Computed values

Compound; System; Theory; Remark; Result
first intermediate in the aqueous cleavage of the Ge-Ge bond of GeH3-GeH3 (a cluster model of germanium) by F⁻; "3 further explicit waters, etchant at 1 mol/L, direct path with no adduct; at this point: with the bond broken and a new group on the center"; ωB97M-V/SMD//B3LYP-D4; -; "Wiberg bond index of the Ge–Ge bond to the leaving group 0.08; partial charge on the central Ge from IAO population analysis 0.81 e; net atomic charge of the leaving Ge from IAO population analysis -0.32 e; Wiberg bond order of the new Ge–F bond 0.49"
transition state in the aqueous cleavage of the Ge-Ge bond of GeH2(GeH3)-GeH3 (a cluster model of germanium) by HF with H3O⁺; "3 further explicit waters, etchant at 1 mol/L, its parts already together, direct path with no adduct; at this point: Ge-F forms, Ge-Ge breaks and 3 H transfers"; ωB97M-V/SMD//B3LYP-D4; -; "Wiberg bond index of the Ge–Ge bond to the leaving group 0.15; partial charge on the central Ge from IAO population analysis 0.67 e; net atomic charge of the leaving Ge from IAO population analysis -0.22 e; Wiberg index of the developing Ge···F bond 0.49"
the first intermediate in the aqueous cleavage of the Ge-Ge bond of Ge(OGeH3)3-GeH3 (a cluster model of germanium under its native oxide) by OH⁻; "3 further explicit waters, etchant at 1 mol/L, associative path; at this point: adduct"; ωB97M-V/SMD//B3LYP-D4; -; "Wiberg bond index of the Ge–Ge bond to the leaving group 0.88; partial charge on the central Ge from IAO population analysis 1.31 e; net atomic charge of the leaving Ge from IAO population analysis 0.21 e"
transition state in the aqueous cleavage of the Ge-Ge bond of GeH2(GeH3)-GeH3 (a cluster model of germanium) by two HF; "3 further explicit waters, etchant at 1 mol/L, its parts already together, direct path with no adduct; at this point: Ge-F forms, Ge-Ge breaks and 5 H transfers"; ωB97M-V/SMD//B3LYP-D4; -; "Wiberg bond index of the Ge–Ge bond to the leaving group 0.10; partial charge on the central Ge from IAO population analysis 0.69 e; net atomic charge of the leaving Ge from IAO population analysis -0.22 e; Wiberg index of the developing Ge···F bond 0.52"
sixth transition state in the aqueous oxidation of the Ge-Ge bond of GeF3-GeH3 (a cluster model of germanium) by HO2⁻; "3 further explicit waters, etchant at 1 mol/L, multistep oxidation; at this point: Ge-O forms, Ge-Ge breaks and Ge-O breaks"; ωB97M-V/SMD//B3LYP-D4; -; "Wiberg bond index of the Ge–Ge bond to the leaving group 0.75; partial charge on the central Ge from IAO population analysis 1.34 e; net atomic charge of the leaving Ge from IAO population analysis 0.44 e"
intermediate in the aqueous oxidation of the Ge-Ge bond of GeHF2-GeH3 (a cluster model of germanium) by peracetic acid; "3 further explicit waters, etchant at 1 mol/L, multistep oxidation; at this point: adduct"; ωB97M-V/SMD//B3LYP-D4; -; "Wiberg bond index of the Ge–Ge bond to the leaving group 0.94; partial charge on the central Ge from IAO population analysis 1.08 e; net atomic charge of the leaving Ge from IAO population analysis 0.29 e; Wiberg bond order of the new Ge–O bond 0.59"
the second transition state in the aqueous cleavage of the Ge-Ge bond of GeF3-GeH3 (a cluster model of germanium) by OH⁻; "3 further explicit waters, etchant at 1 mol/L, associative path; at this point: Ge-O forms, Ge-Ge breaks and H transfer"; ωB97M-V/SMD//B3LYP-D4; -; "Wiberg bond index of the Ge–Ge bond to the leaving group 0.10; partial charge on the central Ge from IAO population analysis 1.84 e; net atomic charge of the leaving Ge from IAO population analysis -0.34 e; Wiberg index of the developing Ge···O bond 0.51"
the transition state in the aqueous cleavage of the Ge-Ge bond of GeH2(GeH3)-GeH3 (a cluster model of germanium) by acid hydrolysis with H3O⁺; "3 further explicit waters, etchant at 1 mol/L, direct path with no adduct; at this point: Ge-O forms, Ge-Ge breaks and 2 H transfers"; ωB97M-V/SMD//B3LYP-D4; -; "Wiberg bond index of the Ge–Ge bond to the leaving group 0.28; partial charge on the central Ge from IAO population analysis 0.53 e; net atomic charge of the leaving Ge from IAO population analysis -0.01 e; Wiberg index of the developing Ge···O bond 0.38"
intermediate in the aqueous oxidation of the Ge-Ge bond of Ge(GeH3)F2-GeH3 (a cluster model of germanium) by peracetic acid; "3 further explicit waters, etchant at 1 mol/L, multistep oxidation; at this point: adduct"; ωB97M-V/SMD//B3LYP-D4; -; "Wiberg bond index of the Ge–Ge bond to the leaving group 0.92; partial charge on the central Ge from IAO population analysis 0.99 e; net atomic charge of the leaving Ge from IAO population analysis 0.27 e; Wiberg bond order of the new Ge–O bond 0.35"
transition state in the aqueous oxidation of the Ge-Ge bond of Ge(SiH3)2(OH)-GeH3 (a cluster model of SiGe) by H2O2; "3 further explicit waters, etchant at 1 mol/L, one-step oxidation; at this point: 2 Ge-O bonds form, Ge-Ge breaks, O-O breaks and 2 H transfers"; ωB97M-V/SMD//B3LYP-D4; probably too high, as this functional overestimates saddles with a long O-O bond; "Wiberg bond index of the Ge–Ge bond to the leaving group 0.63; partial charge on the central Ge from IAO population analysis 0.48 e; net atomic charge of the leaving Ge from IAO population analysis 0.35 e; Wiberg index of the developing Ge···O bond 0.26"
first intermediate in the aqueous cleavage of the Ge-Ge bond of Ge(OGeH3)3-GeH3 (a cluster model of germanium under its native oxide) by water; "3 further explicit waters, in pure water, associative path; at this point: adduct"; ωB97M-V/SMD//B3LYP-D4; -; "Wiberg bond index of the Ge–Ge bond to the leaving group 0.88; partial charge on the central Ge from IAO population analysis 1.31 e; net atomic charge of the leaving Ge from IAO population analysis 0.22 e"
transition state in the aqueous oxidation of the Ge-Ge bond of Ge(GeH3)(SiH3)(OH)-GeH3 (a cluster model of SiGe) by peracetic acid; "3 further explicit waters, etchant at 1 mol/L, one-step oxidation; at this point: 3 Ge-O bonds form, Ge-Ge breaks and O-O breaks"; ωB97M-V/SMD//B3LYP-D4; probably too high, as this functional overestimates saddles with a long O-O bond; "Wiberg bond index of the Ge–Ge bond to the leaving group 0.68; partial charge on the central Ge from IAO population analysis 0.47 e; net atomic charge of the leaving Ge from IAO population analysis 0.34 e; Wiberg index of the developing Ge···O bond 0.27"
first intermediate in the aqueous cleavage of the Ge-Ge bond of GeH2F-GeH3 (a cluster model of germanium) by OH⁻; "3 further explicit waters, etchant at 1 mol/L, associative path; at this point: adduct"; ωB97M-V/SMD//B3LYP-D4; -; "Wiberg bond index of the Ge–Ge bond to the leaving group 0.96; partial charge on the central Ge from IAO population analysis 0.71 e; net atomic charge of the leaving Ge from IAO population analysis 0.23 e; Wiberg bond order of the new Ge–O bond 0.54"